Simulation summary

Crystal & Symmetry & Method & Remark & HfSi$_{2}$C$_{3}$–ZrSi$_{2}$C$_{3}$ mixing energy (Imm2 endmembers as reference) [meV/atom] \\
\hline
HfZrSi4C6 & Cm & LAK & doubtful: it includes the strain energy of another functional's geometry & 0.558 \\